compound  symmetry  theory  highest principal refractive index n_max (1550 nm)
In6Te11Se4  Cm  r2SCAN+rVV10 with the gap of HSE06, with independent particles  3.75
GeMoN2S  P3m1  r2SCAN with the gap of HSE06, with independent particles  3.15
Ag2Ge2Sb2Se5S  Pc  r2SCAN with the gap of HSE06, with independent particles  3.81
HgMo3Se6  C2/m  r2SCAN+rVV10 with the gap of HSE06, with independent particles  3.95
W4B4Se11S  P-3m1  r2SCAN+rVV10 with the gap of HSE06, with independent particles  3.38
NbNS  R-3m  r2SCAN with the gap of HSE06, with independent particles  3.71
Mo4Ga3Se10S  P321  r2SCAN+rVV10 with the gap of HSE06, with independent particles  3.43
CdGeTe2  P3m1  r2SCAN+rVV10 with the gap of HSE06, with independent particles  3.93